DFT results

r²SCAN predicts that Hf3Nb2Ga3 (P63/mcm) (remark: +1.70 eV and +2.86 eV on other faces) has an E_ads(H) − E_ads(N) (r2SCAN) of 2.15 eV.